crystal; symmetry; method; remark; total magnetic moment per atom [μB/atom]
LaPdGe; P4/nmm; DFT (r2SCAN); -; 0.0
Ba3Nd8HgPd4O20; I4/m; DFT (r2SCAN); 4f moments left out; 0.0
BaPoO3; Pna2_1; DFT (r2SCAN); -; 0.0
BaAlGe; P-6m2; r2SCAN+rVV10; -; 0.0
ThTe; Fm-3m; DFT (r2SCAN); -; 0.0
BaHF; Pnma; vdW-DF-cx; -; 0.0
Y2BiO2; I4/mmm; r2SCAN+rVV10; -; 0.0
CdBeSiTe4; I-4; HSE06+D3; -; 0.0